Calculated properties

According to rev-vdW-DF2//r2SCAN+rVV10, the reaction Ru(chd)(CO)2* + H2 → Ru(chd)(CO)2(H2) (which leaves the surface) on TiN(111), with a full layer of O in the places of the next N, and H on one O in three, carrying the product of Ru(chd)(CO)3 → Ru(chd)(CO)2* + CO (0.93 nm² periodic slab model) (remark: not checked against measurements) has an activation barrier (from the adsorbed state) of 0.52 eV, a transition-state energy (relative to the separated reactants) of 0.39 eV, a reaction energy (from the separated reactants to the adsorbed products) of -0.18 eV, a reaction energy (from the separated reactants to the separated products) of 0.51 eV and a desorption energy of the gaseous product of 0.68 eV.

According to HSE06-D3(BJ)//r2SCAN+rVV10, the reaction Si-H* + Hf(MeCp)2Me(OMe) → Si-OMe* + HfH(MeCp)2Me (Hf(MeCp)2Me(OMe) = methoxo(methyl)bis(methylcyclopentadienyl)hafnium) on Si-H-terminated α-cristobalite SiO2(101) (4.9 groups/nm²) (1.63 nm² periodic slab model) (remark: r2SCAN+rVV10 missed its lab check on barriers; a lower path may exist) has an activation barrier (from the adsorbed state) of 1.12 eV and a transition-state energy (relative to the separated reactants) of 0.34 eV.